Formula  Symmetry  System  Theory  Remark  Result
α-quartz SiO₂  -  P–Hf complex (PSi–HfSi), charge 0, spin 1/2, about C1 symmetry, nucleus: O with 1 Si at 1.62 Å and 1 P at 1.65 Å, 1.65 Å from the atom with the most spin  HSE06 hybrid DFT  this charge is never the stable one  isotropic ¹⁷O hyperfine coupling a -177 MHz; axial ¹⁷O hyperfine coupling b (A∥ = a + 2b) -21.7 MHz; quadrupole coupling eQVzz/h of ¹⁷O -6.47 MHz; field-gradient asymmetry η 0.30; net spin on the atom (in its Voronoi cell) 0.141 electrons; net s spin on the atom (in its PAW sphere) 0.020 electrons
the reaction AlH* → Al* + H* on Al/Cu-terminated η2-CuAl(001) (axes b < c < a)  -  -  rev-vdW-DF2  this method missed its lab check  activation barrier from the adsorbed reactant 0.59 eV
non-crystalline In–Ga–Zn oxide with [In]:[Ga]:[Zn] = 3:2:1  -  In atom (bonded to 6 O; 3.61 Å from the defect) at an O vacancy holding one H (charge -1; as H on metal; the missing O was bonded to 1 In, 1 Ga and 1 Zn; nearest metals In at 1.9 Å, Ga at 2.0 Å, Zn at 2.4 Å, In at 2.5 Å and Ga at 3.0 Å)  r2SCAN meta-GGA  such values missed their lab check, which had only other elements; a learned potential made the glass; it may ionize in a larger cell; metals trap two of the electrons, and in HSE06 such forms are almost never as stable as charge +1; includes a lasting rearrangement of the glass  quadrupole coupling C_Q of ¹¹⁵In 159 MHz; field-gradient asymmetry η 0.38
wurtzite GaN  P6₃mc  Be–B complex (Beᵢ–B_Ga), charge +1, spin 1/2, about Cs symmetry, nucleus: Ga with 4 N at 1.93 to 2.04 Å, 3.25 Å from the atom with the most spin, mean of 2 alike  r2SCAN on HSE06 geometries  this charge is never the stable one; the isotropic part lacks core polarization; in a test radical the isotropic part was over 25% off the all-electron value  isotropic ⁶⁹Ga hyperfine coupling a 44.4 MHz; axial ⁶⁹Ga hyperfine coupling b (A∥ = a + 2b) 1.98 MHz